First-principles data

ScZnRhO4 [#74], neutral antisite Zn on the Sc sublattice, 28-atom simulation cell, with respect to the elemental phases; HSE06 (remark: doubtful: it includes the strain energy of another functional's geometry); formation energy E_f: 7.17 eV
IrCo3Si2 [#26], neutral interstitial O atom, 24-atom simulation cell, with respect to the elemental phases; r2SCAN; formation energy E_f: 2.07 eV
NbNi2 [#139], neutral Ni vacancy, Ni-rich case, periodic cell with 27 atoms; MACE-MPA-0 (machine-learned potential); formation energy E_f: 1.79 eV
In2AsSb [#6], neutral antisite Sb on the In sublattice (site 3 of 6), 24-atom simulation cell, with respect to the elemental phases; MACE-MPA-0 (machine-learned potential); formation energy E_f: 1.06 eV